Computed values

Crystal  Symmetry  Theory  Result
Ca3Al2N4  C2/m  DFT (r2SCAN)  occupation n_3p per Al atom 0.9; occupied Al 3p band center relative to the valence band maximum -3.14 eV; occupation n_2p per N atom 4.7; occupied N 2p band center relative to the valence band maximum -2.04 eV
rhombohedral Sc2MgPd4Ga  R-3m, no. 166  DFT (r2SCAN)  product of resistivity and electron mean free path along the least favourable axis 10.3 ×10⁻¹⁶ Ω m²
tetragonal AcBiOS2  P4/nmm, no. 129  DFT (r2SCAN)  electric field gradient Vzz at Bi -64.3 ×10²¹ V/m²; electric field gradient asymmetry η at the bismuth nucleus 0.00; magnitude of CQ(Bi) 656 MHz; frequency of the uppermost Bi NQR line 109 MHz; electric field gradient Vzz at Ac 20.7 ×10²¹ V/m²; electric field gradient asymmetry η at the actinium nucleus 0.00
Sr3IrSn3  C2/m  DFT (r2SCAN)  DOS at the Fermi level (SOC included) 0.52 per eV per atom